Compound & Space group & Case & Method & Remark & Result \\
\hline
indium zinc oxide (amorphous, 1 In per 5 Zn) & - & Zn atom (bonded to 3 O; to 4 O without the defect; 2.21 Å from the defect) at an O vacancy (charge 0; the missing O was bonded to 1 In and 3 Zn; nearest metals Zn at 1.7 Å, In at 1.8 Å, Zn at 2.1 Å, Zn at 2.2 Å and Zn at 3.2 Å) & DFT-r2SCAN & not checked against measurements; a learned potential made the glass; includes a lasting rearrangement of the glass; with the core hole its sign may differ & Zn 1s XPS binding energy shift (initial-state approximation) referenced to the mean of all Zn sites in the defect-free film 1.01 eV; initial-state ΔBE(Zn 1s) vs. the same atom without the defect 0.89 eV \\
diamond cubic Si & - & Zn$_{Si}$-Zn$_{Si}$ pair, net spin 1 μB at charge -1 and 0 μB at charge -2 & DFT-HSE06 & such energies were too low in their lab check & vertical photoluminescence energy for electron capture at charge -1 0.51 eV; optical ionization energy (vertical) for electron detrapping from charge -2 0.61 eV; photon energy of vertical emission on hole capture at charge -2, if radiative 0.53 eV; vertical valence-band-to-defect transition energy, initial charge -1 0.63 eV \\
MgZn3Se4 & P-43m & interstitial Au, an ordered alloy & DFT-r2SCAN & - & Bader charge of the Au atom in charge state +1 -0.09 e; Bader charge of the Au atom in charge state -1 -0.89 e \\
rutile SnO$_{2}$ & - & V$_{O}$-N$_{O}$ pair, charge +1, Cs but nearly C2v symmetry, atom: the defect's N, with 3 Sn as neighbours & DFT-r2SCAN & - & single-atom spring constant k$_{max}$ along the stiffest direction with all other atoms clamped 32.8 eV/Å²; self-force constant along the middle principal axis with the rest of the lattice frozen 22.4 eV/Å²; on-site IFC (softest axis, other atoms fixed) 2.97 eV/Å² \\